{"compound": "step in which adsorbed CH3NCH and adsorbed O react to give adsorbed CH3NC and adsorbed OH on Ru(0001)", "method": "rev-vdW-DF2", "C-H separation at the saddle point for the dissociating bond [angstrom]": 1.45, "H–O distance in the transition state, forming bond [angstrom]": 1.26, "imaginary frequency of the transition state (magnitude, rigid slab) [cm^-1]": 1620, "net Bader charge of the adsorbate at the transition state [e]": -1.13, "zero-point energy correction to the forward activation energy [eV]": -0.20}
{"compound": "hexagonal GaN", "system": "vacancy–F defect pair (V(Ga)–F(N)), charge +1, spin 1, about Cs symmetry, nucleus: N with 3 Ga at 1.92 to 1.93 Å, with the most spin, mean of 2 alike", "method": "hybrid DFT (HSE06)", "remark": "the ground state is unsure", "¹⁴N A-tensor eigenvalue of smallest magnitude [MHz]": -0.69, "intermediate-magnitude principal value of the ¹⁴N hyperfine tensor [MHz]": -0.84, "principal ¹⁴N hyperfine coupling constant of largest magnitude [MHz]": 55.9, "core-polarization correction to the ¹⁴N Fermi-contact hyperfine coupling [MHz]": -19.3}
{"compound": "gas-phase protolysis Rh(cod)Cp + N2H4 → Rh(NH2NH)(cod) + CpH", "system": "cod: 1,5-cyclooctadiene", "method": "PW6B95-D3(BJ)//ωB97X-D3(BJ)", "remark": "the same calculation in ωB97M-V missed its lab check on activation energies; the saddle lies below the separated products", "Δ‡H at 298 K (singlet PES, referenced to separated reactants) [kJ/mol]": 129.5}
{"compound": "TaO(OH)2–OTaO(OH)2 + H3O⁺(aq) (Ta–O acid hydrolysis, Ta2O5 cluster model)", "system": "hydrolytic pathway, 1 M etchant, 4 added explicit waters", "method": "B3LYP-D4/C-PCM", "remark": "this method missed its lab check; the metal has fewer neighbors than in many solids, so may react far more easily than its film; the metal may hold too few waters; ωB97M-V's barriers on metals are below measured ones; forms with a further bridge, which can be much lower, were left out", "ΔG at 25 °C from the lower to the upper of the two points defining the ωB97M-V barrier [kJ/mol]": 70.4}
{"compound": "gas-phase dissociative electron attachment e⁻ + MeNHNH2 → CH3NHNH + H⁻", "system": "parent molecule: methylhydrazine", "method": "PBE0-D3(BJ)//ωB97X-D3(BJ)", "remark": "not checked against measurements", "thermodynamic energy threshold E_thr at 0 K [eV]": 2.65}
{"compound": "AlRu", "space_group": "Pm-3m, No. 221", "system": "Ge substituting for Al at the (112) antiphase boundary, R = 1/2[11-1], after in-plane sliding away from the ideal structure", "method": "DFT (r2SCAN)", "remark": "not checked against measurements", "segregation energy at the site closest to the fault plane (negative = bound) [eV]": 0.161}
{"compound": "NbO(OH)2⁺ → OH⁺ + NbO(OH) (gas phase)", "method": "ωB97M-V//ωB97X-D3(BJ)", "remark": "not checked against measurements", "energy of dissociation at 0 K [eV]": 10.65}
{"compound": "phosphosilicate glass with one P to eight Si (modelled as Si32P4O74)", "system": "one H2O molecule, at one cell's lowest site, centred 2.16 Å from the nearest atom of the undisturbed glass, closest contact H to O 1.70 Å, at rest", "method": "r2SCAN+rVV10", "remark": "the glass is a bond-switching model", "highest harmonic frequency of the guest (host atoms fixed) [cm^-1]": 3550, "2nd highest harmonic vibrational wavenumber of the guest in the rigid glass [cm^-1]": 3230, "harmonic vibrational frequency of the guest's 3rd highest mode with the glass atoms frozen [cm^-1]": 1600, "guest harm. vib. freq. (4th highest, glass fixed) [cm^-1]": 970, "guest harm. vib. freq. (5th highest, glass fixed) [cm^-1]": 830, "guest harm. vib. freq. (6th highest, glass fixed) [cm^-1]": 590}